Calculated properties

Within a mean-field microkinetic model on r²SCAN+rVV10//rev-vdW-DF2 (worse than guessing on published processes), thermal ALD of MoSi2 on Mo/Si-terminated tetragonal MoSi2(110) from Mo(N(CH3)2)4, then Si3H8 (doses: 10 Pa for 2 s then 100 Pa for 10 s, with 5 s purges) (remark: this model missed its lab check; growth from the precursor alone may be false; the model has no sink for the precursor's carbon, so any that stays limits growth; saturation is unsure, as dense layers rebuild the surface; unlimited, CVD-like growth from an endless supply of gas, with solid C favoured; the precursor alone deposits more if its residues can form a compound; not yet steady) is found to have a net areal density of Mo atoms added per cycle at 300 °C of 0.28 atoms/nm² and a net areal density of Si atoms added per cycle at 300 °C of 0.57 atoms/nm².